Calculations on a vacancy of In next to interstitial H in bixbyite In2O3 (Ia-3) (charge -1, spin 1/2, on the In site with 6 O at a mean 2.19 Å, about C1 symmetry, nucleus: In with 6 O at 2.09 to 2.21 Å, 2.18 Å from the atom with the most spin) with DD-PBE0 on HSE06 geometries (remark: this charge is never the stable one) yield an e²Qq/h of ¹¹⁵In of -175 MHz and a local spin population from Voronoi analysis of -0.008 electrons.